Computed values

fluorite PaO2, (110) surface, 9.5 Å film; HISS; N(E) within ~0.2 eV of EF 0.547 states/eV per atom
tetragonal CdSb2 [I4_122, no. 98], neutral Cd self-interstitial (Cd_i), 24-atom cell; DFT (LDA); calculated electronic gap between occupied and empty levels 0.000 eV
orthorhombic ordered LaP0.8As0.2 [Immm, no. 71], (010) surface, 12.0 Å film; DFT (PBEsol); surface energy σ 0.7 J m⁻²
ZnSnTe2, sheet; HLE16; calculated largest energy gap near the Fermi level 1.643 eV; calculated electronic gap between occupied and empty levels 1.643 eV
Sr2Cu3Al6, (10-10) film, about 13 Å thick (on the ordered crystal's own axes); hybrid DFT (HSE06) (remark: doubtful); workfunction 2.9 eV
Zr4Ru [I4/m]; hybrid DFT (HSE06); calculated band gap Eg 0.0 eV
triclinic VAg2AsO6 [P-1, no. 2], substitutional Ti impurity at the vanadium site (Ti_V), 1 in 4; r²SCAN+D3(BJ) (remark: doubtful: it includes the strain energy of another functional's geometry); substitution energy E_sub -0.4 eV
rhombohedral Ga3InN2Sb2 [R3m, no. 160], neutral Sb on the In site (SbIn), 32-atom cell; r²SCAN+D3(BJ)-ATM+SOC; N(E) within ~0.4 eV of EF 0.195 states/eV per atom